Simulation summary

rhombohedral NaAuH2 (space group R-3m) by DFT (LDA) (remark: doubtful: it relaxed to a cell whose proportions differ from the given one's by over 8%; without LO-TO splitting) => top zone-centre optical mode 2157 cm-1
trigonal CsTiO6Cl (space group P312), -2.4% biaxial strain in the (0001) plane by DFT-PBEsol (remark: without LO-TO splitting) => top zone-centre optical mode 774 cm-1
monoclinic fluorine (space group C2/m), at 4.5 GPa by PBEsol+D3(BJ) (remark: without LO-TO splitting) => top zone-centre optical mode 925 cm-1
monoclinic BaBi2O4 (space group C2/m) by r2SCAN+D3(BJ) (remark: without LO-TO splitting) => top zone-centre optical mode 665 cm-1
cubic TiGe (space group P213) by DFT-PBEsol (remark: without LO-TO splitting) => top zone-centre optical mode 300 cm-1
tetragonal Ta4AlW5 (space group P4/mmm) by DFT-PBEsol (remark: without LO-TO splitting) => top zone-centre optical mode 348 cm-1
orthorhombic Sc4GaAs5 (space group Imm2), on the lattice of In4GaAs5 by DFT-PBEsol (remark: without LO-TO splitting) => top zone-centre optical mode 276 cm-1
rhombohedral Rb3YCl6 (space group R-3) by HISS (remark: without LO-TO splitting) => top zone-centre optical mode 266 cm-1